{"compound": "Nb2O5", "space_group": "Cmmm", "system": "-1% uniaxial strain along [001]", "method": "DFT-PBEsol", "strain energy [meV per atom]": 2.682, "longitudinal stress in uniaxial tension (+) or compression (−) [GPa]": -6.160}
{"compound": "monoclinic Zr4Fe2In5", "space_group": "P2/m, no. 10", "method": "DFT-PBE", "net magnetization [Bohr magnetons per atom]": 0.00}